DFT results

According to PBEsol, chalcopyrite BeSnAs2 (space group I-42d) has a unit-cell edge length a of 5.580 Å, a c lattice constant of 11.25 Å, a crystallographic density Dx of 5.264 g/cm³, an average nearest-neighbor distance ⟨dNN⟩ of 2.346 Å, a shortest As–neighbor distance in the first coordination shell of 2.256 Å and a maximum first-shell As–neighbour separation r_max of 2.256 Å.
At the WC level, TaPtSi (space group F-43m) shows a volume per atom of 17.6 Å3/atom.
According to HSE06@PBE, a sheet of InTe (+1% uniaxial strain in its plane, at right angles to a shortest lattice vector) has an electron affinity of 3.91 eV.
According to r2SCAN, Al2Cd (space group I4/mmm) (remark: doubtful) has a D(E) averaged from about 0.2 eV below to about 0.2 eV above EF of 0.351 states/eV per atom.
At the PET-OMAD-S (machine-learned potential) level, a sheet of PtSe2 (+2.4% biaxial strain in its plane) shows an E_strained − E_unstrained of 9.868 meV per atom and a mean in-plane stress (σxx + σyy)/2 (negative in compression) of 1.635 N/m.
According to PBEsol, GeSiN2O (space group P2_1) has a shortest O–neighbor distance in the first coordination shell of 1.644 Å.
At the MACE-MPA-0 (machine-learned potential) level, Cd2SeSO8 (space group Amm2) shows an incompressibility of 51 GPa.
At the r2SCAN level, PtCo3Ge2Si2 (space group Pm) (+2% uniaxial strain along [001]) shows a maximum first-shell Co–neighbour separation r_max of 2.975 Å and an avg. transverse strain εT of -0.620 %.